{"formula": "Au3MgZn2", "sg": "P-3m1", "xc": "GGA-PBEsol", "formation energy [eV/atom]": -0.4}
{"formula": "Si₃Ge₂C", "sg": "Pm, no. 6", "xc": "PW91", "remark": "doubtful: it includes the strain energy of another functional's geometry", "formation energy [eV/atom]": 0.3}